| formula | functional | remark | forward activation barrier from the adsorbed reactant [eV] |
|---|---|---|---|
| elementary step AlHF* → AlF* + H* at the Al/Ir-terminated (110) surface of IrAl | rev-vdW-DF2 | this method missed its lab check; a bond is so stretched that an adsorbate may be little more than its pieces | 0.12 |